MnFeCoNi (I4̄m2)
functional: LDA
magnetocrystalline anisotropy per volume (positive for an easy axis): 0.370 MJ/m³
orbital moment of the most magnetic element: 0.040 μB
Poisson's ratio (Hill average): 0.272
longitudinal speed of sound in a polycrystal: 7.021 km/s
transverse speed of sound in a polycrystal: 3.932 km/s
elastic Debye temperature: 605.5 K
experimental value: MnFeCoNi (Fm-3m): Poisson's ratio = 0.22 (polycrystal)